According to BLYP, NiCu3In2 (space group P-3m1, no. 164) (+2.4% biaxial strain in the (10-10) plane) has a mean density of states in a window of roughly ±0.2 eV centred on E_F of 0.355 states/eV per atom and an avg. in-plane stress (+ = tension) of 1.571 GPa. According to GAM, VNi2 (space group Immm) (on the lattice of MoNi2) has a mean density of states in a window of roughly ±0.2 eV centred on E_F of 1.059 states/eV per atom and a ⟨v_F⟩ of 2.854 10⁵ m/s. According to HSE, Nb2V3Al (space group R-3m, no. 166) (+2.4% biaxial strain in the (11-20) plane, other dimensions held) has a mean density of states in a window of roughly ±0.2 eV centred on E_F of 0.823 states/eV per atom, a strain energy per atom of 21.11 meV/atom and an avg. in-plane stress (+ = tension) of 8.877 GPa. According to WC, Sc3N2 (space group P-3m1, no. 164) has a mean density of states in a window of roughly ±0.2 eV centred on E_F of 0.317 states/eV per atom. According to MS1, TiSi2S6 (space group P-31m, no. 162) has a mean density of states in a window of roughly ±0.2 eV centred on E_F of 0.080 states/eV per atom. In experiments on unstrained MnPt3 (Pm-3m), the ordered moment is 3.6 μB (for Mn). According to LDA+SOC, MnPt3 (space group Pm-3m, no. 221) (on the lattice of MnFe3) has a mean density of states in a window of roughly ±0.2 eV centred on E_F of 0.862 states/eV per atom, a largest single-site spin moment (m_max) of 3.220 μ_B and a magnitude of the largest atomic orbital magnetic moment of 0.049 μ_B. At the AM05 level, HfWZr2C4 (space group Pmmm) (on the lattice of HfWTi2C4) shows a mean density of states in a window of roughly ±0.2 eV centred on E_F of 0.298 states/eV per atom. At the HSE06+D3(BJ) level, HfZr2Se3Te3 (space group P3m1, no. 156) (at 1.5 GPa) shows a mean density of states in a window of roughly ±0.2 eV centred on E_F of 0.172 states/eV per atom. According to vdW-DF3-opt1, Sc3Ru2Ni (space group P4/mmm, no. 123) has a mean density of states in a window of roughly ±0.2 eV centred on E_F of 0.381 states/eV per atom. According to r²SCAN, Mg3Sc3Au2 (space group P-62m, no. 189) (on the lattice of Mg3Sc3Rh2) has a mean density of states in a window of roughly ±0.2 eV centred on E_F of 0.726 states/eV per atom. According to HSE, Pt (space group R-3m, no. 166) has a mean density of states in a window of roughly ±0.2 eV centred on E_F of 1.186 states/eV per atom and a ⟨v_F⟩ of 5.381 10⁵ m/s. At the GGA-PBEsol level, MnAlTe (space group F-43m, no. 216) (remark: not the ground state) shows a mean density of states in a window of roughly ±0.2 eV centred on E_F of 1.003 states/eV per atom, a ⟨v_F⟩ of 3.237 10⁵ m/s, a spin polarization around the Fermi energy of -58.91 % and a largest single-site spin moment (m_max) of 3.744 μ_B. At the r²SCAN level, ScRuZn2 (space group I4/mmm) shows a mean density of states in a window of roughly ±0.2 eV centred on E_F of 0.341 states/eV per atom, a ⟨v_F⟩ of 6.420 10⁵ m/s, a Drude ħω_p (rms average over x, y and z) of 5.077 eV, a ħω_p,ab of 5.409 eV, an ω_p ∥ c of 4.337 eV and a bulk resistivity × MFP, directional mean of 12.81 10⁻¹⁶ Ω m². At the TM level, HfGa2Al (space group I4/mmm) (on the lattice of TaGa2Al) shows a mean density of states in a window of roughly ±0.2 eV centred on E_F of 0.265 states/eV per atom and a ⟨v_F⟩ of 7.375 10⁵ m/s. According to HSE, HfTiPd2Cu2Al2 (space group P-4m2, no. 115) has a mean density of states in a window of roughly ±0.2 eV centred on E_F of 0.315 states/eV per atom. At the HSE level, CuAg3In2 (space group P2/m, no. 10) shows a mean density of states in a window of roughly ±0.2 eV centred on E_F of 0.257 states/eV per atom. At the WC level, SrHfAu2 (space group P4/mmm, no. 123) (on the lattice of SrHfPd2) shows a mean density of states in a window of roughly ±0.2 eV centred on E_F of 0.772 states/eV per atom. According to rev-vdW-DF2, ZrNbC (space group P-62m) (on the lattice of ZrWC) has a mean density of states in a window of roughly ±0.2 eV centred on E_F of 0.822 states/eV per atom. According to LDA, 1T-TiS2 (+2% uniaxial strain along [11-20], other dimensions held) has a mean density of states in a window of roughly ±0.2 eV centred on E_F of 0.226 states/eV per atom, a ⟨v_F⟩ of 3.551 10⁵ m/s, a strain energy per atom of 3.140 meV/atom and a uniaxial normal stress (compression negative) of 2.979 GPa. At the HSE level, MnCuZn6 (space group P4/mmm, no. 123) (+2% biaxial strain in the (001) plane, other dimensions held) shows a mean density of states in a window of roughly ±0.2 eV centred on E_F of 0.231 states/eV per atom, a spin polarization around the Fermi energy of -10.61 %, a largest single-site spin moment (m_max) of 4.278 μ_B, a strain energy per atom of 6.239 meV/atom and an avg. in-plane stress (+ = tension) of 3.199 GPa. At the r²SCAN level, ordered W0.75Mo0.25C (space group Cmm2, no. 35) shows a mean density of states in a window of roughly ±0.2 eV centred on E_F of 0.158 states/eV per atom. According to r²SCAN, RuLiO3 (space group Pmmm) has a mean density of states in a window of roughly ±0.2 eV centred on E_F of 0.663 states/eV per atom. At the revTPSS level, W2IrRh (space group P4/mmm, no. 123) shows a mean density of states in a window of roughly ±0.2 eV centred on E_F of 0.442 states/eV per atom and a ⟨v_F⟩ of 7.385 10⁵ m/s. At the LDA level, CaZnSi (space group P4/nmm, no. 129) shows a mean density of states in a window of roughly ±0.2 eV centred on E_F of 0.179 states/eV per atom.